Simulation summary

- OH-terminated α-cristobalite SiO2(101) bearing 4.9 single Si–OH groups per square nanometer, N atom (in C7H17HfN2O2; bonded to 2 C and Hf; one of 2 alike) of the adsorbed product of the step O-Hf(NEtMe)3* + HCOOH → O-Hf(NEtMe)2(O2CH)* + HNEtMe (earlier: Hf(NEtMe)4 binds at O-H and loses NEtMe as HNEtMe), surface coverage 0.61 nm⁻²: r2SCAN ΔSCF on r2SCAN+rVV10 geometries (remark: not checked against measurements; the product may have lower forms) binding-energy offset of the N 1s photoemission line from that of N bonded to one Hf and 2 C in Hf(NMeEt)4 gas 0.54 eV, initial-state contribution to the N 1s core-level shift relative to N bonded to 2 C and Hf in gas-phase Hf(NEtMe)4 1.05 eV, N 1s BE shift due to core-hole screening, relative to N coordinated by 2 C and Hf in gas-phase TEMAH -0.51 eV
- free-standing (001) slab of tetragonal (P42/nmc) HfO2 with 6 cation layers, hkl in the 3.6 × 3.6 × 5.2 Å cell setting, 4 H2O/25 Å² adsorbed on each face: HSE06 on r2SCAN+rVV10 geometries (remark: the same calculation in r2SCAN+rVV10 missed its lab check; the bare film is only metastable; it may have no barrier to the lower form; only metastable) mean H2O uptake energy per molecule, relative to the adsorbate-free film (negative if downhill) -0.712 eV